Within r²SCAN, interstitial N in InAl3As4 (P-43m) (an ordered alloy) is found to have a N–Al nearest-neighbour bond length for charge 0 of 1.84 Å, a N–Al nearest-neighbour bond length for charge -1 of 1.79 Å and a N–Al nearest-neighbour bond length for charge -3 of 1.86 Å.